crystal & symmetry & theory & heat of formation [eV per atom] \\
\hline
LuZr3N4 & #221 & DFT-PBEsol & -1.94 \\